Computed values

the reaction Al(CH3)3* + MoOCl3* → Al(CH3)3Cl* + MoOCl2* on Mo(110) | harmonic transition-state theory on RPBE//rev-vdW-DF2 (remark: only an estimate, as no saddle converged) | log10 of the forward rate coefficient in s⁻¹ per surface site at 200 °C, for unit coverages of the reactants 0.8 | log10 of the forward rate coefficient in s⁻¹ per surface site at 300 °C, for unit coverages of the reactants 3.1 | log10 of the forward rate coefficient in s⁻¹ per surface site at 400 °C, for unit coverages of the reactants 4.6
the reaction RuCp(CO)* → Ru(Cp)* + CO* on Ru(10-11) | harmonic transition-state theory on r²SCAN+rVV10//rev-vdW-DF2 (remark: the same calculation in rev-vdW-DF2 missed its lab check on barriers) | log10(k_f/s⁻¹) at 200 °C 7.3 | log10(k_f/s⁻¹) at 300 °C 8.4 | log10(k_f/s⁻¹) at 400 °C 9.1 | log10 of the site-normalized backward rate constant in s⁻¹ at unit coverages, 300 °C 7.5